RPBE on r2SCAN+rVV10 geometries gives ferroelectric orthorhombic (Pca2_1) HfO$_2$(001) sandwiched between RhAl(110) electrodes under short-circuit conditions (8 cation planes thick, CsCl-type RhAl strained to fit the film, abrupt single-domain model, polarization counted from cubic fluorite) (remark: the same calculation in r2SCAN+rVV10 missed its lab check; includes any change in the interface's bonding) an n-type SBH difference between polarization states (away from minus toward the electrode) of -0.36 eV.

RPBE on r2SCAN+rVV10 geometries gives the Al(111)/wz-Al$_{0.67}$Sc$_{0.33}$N(0001)/Al(111) heterostructure under short-circuit conditions (8 cation planes thick, ordered alloy with zigzag chains of the rarer cation, fcc Al strained to fit the film, abrupt single-domain model, with 1/3 N removed for each outermost cation at its top interface, at the top electrode) (remark: the same calculation in r2SCAN+rVV10 missed its lab check; an electrode reconstructed; includes any change in the interface's bonding) an n-type SBH difference between polarization states (away from minus toward the electrode) of 0.24 eV.

PBEsol with a finer k-mesh on r2SCAN+rVV10 geometries predicts that a shorted capacitor of polar (Pca21) Hf0.5Zr0.5O2 (001) between W(110) electrodes (8 cation planes thick, ordered alloy, bcc W strained to fit the film, abrupt single-domain model, polarization counted from cubic fluorite, with 1 O added for each outermost cation at its top interface, at the top electrode) (remark: the same calculation in r2SCAN+rVV10 missed its lab check; includes any change in the interface's bonding) has an n-type SBH difference between polarization states (away from minus toward the electrode) of 0.60 eV.

LDA on r2SCAN+rVV10 geometries gives a wurtzite AlN(0001) capacitor with shorted CoSi$_2$(110) electrodes (8 cation planes thick, fluorite-type CoSi2 strained to fit the film, abrupt single-domain model) (remark: the same calculation in r2SCAN+rVV10 missed its lab check; includes any change in the interface's bonding) an n-type SBH difference between polarization states (away from minus toward the electrode) of -1.00 eV.

RPBE on r2SCAN+rVV10 geometries predicts that a capacitor at V = 0 (film: wurtzite Zn$_{0.67}$Mg$_{0.33}$O (0001), both electrodes: TaN (111) with Ta termination) (8 cation planes thick, ordered alloy with zigzag chains of the rarer cation, rock-salt TaN strained to fit the film, single domain) (remark: the same calculation in r2SCAN+rVV10 missed its lab check; an interface reacted; carriers spilled into the film in r2SCAN+rVV10, so barriers and fields reflect a pinned band edge, not the interface; includes any change in the interface's bonding) has an n-type SBH difference between polarization states (away from minus toward the electrode) of 0.42 eV.

r2SCAN+rVV10 predicts that a wurtzite GaN(0001) capacitor with shorted CoAl(110) electrodes (8 cation planes thick, CsCl-type CoAl strained to fit the film, abrupt single-domain model) (remark: this method missed its lab check; sensitive to spin; includes any change in the interface's bonding) has an n-type SBH difference between polarization states (away from minus toward the electrode) of -0.85 eV, an electron barrier change ΔΦ$_n$ upon switching, scaled to the thick-film limit (polarization away from the electrode minus toward it) of -0.83 eV and an effective screening length λ$_{eff}$ of -0.027 angstrom.

r2SCAN+rVV10 gives an orthorhombic (Pca2_1) HfO$_2$(001) ferroelectric capacitor with Pt(111) electrodes at zero bias (8 cation planes thick, fcc Pt strained to fit the film, abrupt single-domain model, polarization counted from cubic fluorite) (remark: this method missed its lab check; the electrode is strained by up to 6.2%; an electrode reconstructed; includes any change in the interface's bonding) an n-type SBH difference between polarization states (away from minus toward the electrode) of -0.25 eV, an electron barrier change ΔΦ$_n$ upon switching, scaled to the thick-film limit (polarization away from the electrode minus toward it) of -0.23 eV and an effective screening length λ$_{eff}$ of -0.018 angstrom.

r2SCAN+rVV10 predicts that a shorted capacitor of polar (Pca21) Hf0.5Zr0.5O2 (111) between Ru(0001) electrodes (6 cation planes thick, ordered alloy, hcp Ru strained to fit the film, abrupt single-domain model, polarization counted from cubic fluorite, with 1/2 O removed and 1/2 N added for each outermost cation at its top interface, at the bottom electrode) (remark: this method missed its lab check; includes any change in the interface's bonding) has an n-type SBH difference between polarization states (away from minus toward the electrode) of -0.26 eV, an electron barrier change ΔΦ$_n$ upon switching, scaled to the thick-film limit (polarization away from the electrode minus toward it) of -0.25 eV and an effective screening length λ$_{eff}$ of -0.035 angstrom.

RPBE on r2SCAN+rVV10 geometries gives (0001)-oriented WZ Al$_{0.67}$Sc$_{0.33}$N between two shorted SrMoO$_3$(001) electrodes terminated by SrO planes (8 cation planes thick, ordered alloy with zigzag chains of the rarer cation, cubic perovskite SrMoO3 strained to fit the film, abrupt single-domain model) (remark: the same calculation in r2SCAN+rVV10 missed its lab check; an electrode reconstructed; sensitive to spin; carriers spilled into the film in r2SCAN+rVV10, so barriers and fields reflect a pinned band edge, not the interface; includes any change in the interface's bonding) an n-type SBH difference between polarization states (away from minus toward the electrode) of 2.49 eV.

PBEsol with a finer k-mesh on r2SCAN+rVV10 geometries gives an orthorhombic (Pca2_1) Hf$_{0.5}$Zr$_{0.5}$O$_2$(001) ferroelectric capacitor with Mo(110) electrodes at zero bias (8 cation planes thick, ordered alloy, bcc Mo strained to fit the film, abrupt single-domain model, polarization counted from cubic fluorite, with Al in place of all the outermost cations and 1/2 O removed for each outermost cation at its top interface, at the top electrode) (remark: the same calculation in r2SCAN+rVV10 missed its lab check; includes any change in the interface's bonding) an n-type SBH difference between polarization states (away from minus toward the electrode) of 1.60 eV.

PBEsol on r2SCAN+rVV10 geometries gives a shorted capacitor of wurtzite Al0.67Sc0.33N (0001) on Ti-ended TiN(111) and under Al(111) (8 cation planes thick, ordered alloy with zigzag chains of the rarer cation, rock-salt TiN and fcc Al strained to fit the film, abrupt single-domain model, at the top electrode) (remark: the same calculation in r2SCAN+rVV10 missed its lab check; the bottom electrode is strained by up to 5.6%; an electrode reconstructed; includes any change in the interface's bonding) an n-type SBH difference between polarization states (away from minus toward the electrode) of 0.06 eV.

PBEsol with a finer k-mesh on r2SCAN+rVV10 geometries predicts that a capacitor at V = 0 (film: wurtzite GaN (0001), both electrodes: TaC (111) with C termination) (8 cation planes thick, rock-salt TaC strained to fit the film, single domain) (remark: the same calculation in r2SCAN+rVV10 missed its lab check; an interface reacted; includes any change in the interface's bonding) has an n-type SBH difference between polarization states (away from minus toward the electrode) of -0.76 eV.